DFT results

amorphous In-Ga-Zn-O (In:Ga:Zn = 2:1:1), In atom (with a share of the trapped electrons; neighbours O at 2.05, 2.13, 2.23 and 2.33 Å; nearest metal In at 2.72 Å; 5.37 Å from the defect) at interstitial H (charge -1; as a hydroxyl; nearest metals Zn at 2.5 Å, Zn at 2.6 Å, Ga at 2.7 Å, In at 2.8 Å and Ga at 3.0 Å)
functional: HSE06 ΔSCF on r²SCAN geometries
remark: not checked against measurements; a learned potential made the glass; the structure isn't a minimum in HSE06; metals trap two of the electrons, and in HSE06 such forms are almost never as stable as charge +1; includes a lasting rearrangement of the glass; without the cell's charged background, about 0.2 eV higher per unit of positive charge
XPS chemical shift ΔE<sub>b</sub> of the In 3d level relative to its mean in the defect-free film: -0.25 eV

a-MoO<sub>3</sub> with 4.1 OH/nm² (Mo native oxide model), bis(dimethylamino)dimethylsilane adsorbed, at a gas pressure of 10 Pa, in a 1.46 nm² simulation cell
functional: transition-state theory on optB88-vdW//r²SCAN+rVV10
remark: not checked against measurements; an electron probably moves on adsorption; one patch of a glass that a learned potential made; the adsorbed molecule is an ion
lg θ<sub>eq</sub> for molecular adsorption at 250 °C, with no reactions considered: -1.9

gas-phase dissociative electron attachment e⁻ + RuMe(CO) → Ru(CO) + CH3⁻
functional: B2GP-PLYP-D3(BJ)//ωB97X-D3(BJ)
remark: not checked against measurements
thermochemical reaction threshold ΔE(0 K): 2.37 eV

clean Co(0001), reaction Ru(EtCp)2 → C14H17Ru* + H* (by C-H scission; Ru(EtCp)2 = bis(ethylcyclopentadienyl)ruthenium) at a full inhibitor layer of ethanol (bound by EtOH → C2H5O* + ½ H2; 5.4 per nm²), at a gas pressure of 10 Pa, in a 1.47 nm² simulation cell
functional: transition-state theory on r²SCAN+rVV10
remark: not checked against measurements; a product has no bond to the surface, and might desorb; an unconfirmed saddle; the inhibitors move aside, over an unknown barrier; with estimated vibrations
log10(k_−1/s⁻¹) for the reverse step at 250 °C: 8.4

Sb-substituted 3C-SiC (F-43m) at a doping level of 1.5×10²¹ atoms/cm³ (3.12% of C lattice positions), periodically repeated neutral dopants, lattice constants fixed at the undoped r2SCAN values, no SOC
functional: LAK on r²SCAN geometries
remark: the same calculation in HSE06 missed its lab check
electron conductivity effective mass: 0.370 m_0
intraband plasma frequency: 2.37 eV

bond scission of adsorbed CH<sub>2</sub>CO that gives CHCO* and H* on nickel (111)
functional: RPBE//rev-vdW-DF2
remark: not checked against measurements
reaction energy with each species adsorbed separately: -0.35 eV

diffusion of the Al vacancy along the Σ3 (111)[1-10] symmetric tilt grain boundary in CsCl-type NiAl
functional: RPBE
remark: not checked against measurements
E<sub>segr</sub> vs the same defect in bulk NiAl (<0 = bound): -0.17 eV

electron-impact cracking of SnH<sub>2</sub>(NH<sub>2</sub>)<sub>2</sub> gas to SnH<sub>2</sub>(NH<sub>2</sub>)⁺ + NH<sub>2</sub> + 2e⁻
functional: PBE0-D3(BJ)//ωB97X-D3(BJ)
remark: not checked against measurements
thermochemical reaction threshold ΔE(0 K): 9.94 eV

Ge-doped polar orthorhombic Hf<sub>0.5</sub>Zr<sub>0.5</sub>O<sub>2</sub> (Pca2₁) with Ge on 6.25% of cation sites, on a (001) polar-phase template at 0% epitaxial strain, in its own energetically favored orientation, one Hf<sub>15</sub>Zr<sub>15</sub>Ge<sub>2</sub>O<sub>64</sub> quasirandom configuration
functional: r²SCAN+rVV10
remark: not checked against measurements
relative energy (polar Pca2_1 film = 0): 0.0 meV per formula unit

clean NiSi(010) (Pnma setting, b the shortest axis), surface Ni atom (bonded to H and 4 Si, and to Al of the adsorbate; 0.1 Å above the adsorbate-free surface's top heavy atom) beside reacted AlH3(NMe3) (split into C3H11AlN (on Ni and Si) and H (on Si)), areal coverage of 0.89 per square nanometer
functional: r²SCAN ΔSCF on r²SCAN+rVV10 geometries
remark: its lab check passed, but had no case like this; the thin slab distorts; the surface is metastable, as it has a lower form; other products may be lower
Ni 2p3/2 core-level shift with respect to the substrate line: -0.17 eV
initial-state component of the Ni 2p3/2 binding energy shift with respect to the substrate line: -0.19 eV
Ni 2p3/2 final-state shift vs. the substrate line: 0.02 eV

gas-phase protolysis Rh(C2H4)2Cp + HCl → Rh(C2H4)2Cl + CpH
functional: PBE0-D3(BJ)//ωB97X-D3(BJ)
remark: the same calculation in ωB97M-V missed its lab check on activation energies; a lower saddle may exist
activation enthalpy ΔH‡ at 298 K for the singlet pathway from isolated reactants: 90.3 kJ/mol

H atom transfer from adsorbed AlHCl to the Al-terminated θ-CuAl<sub>2</sub>(001) surface, leaving AlCl*
functional: rev-vdW-DF2
remark: this method puts whole depositions too far uphill
reaction energy with each species adsorbed separately: 0.30 eV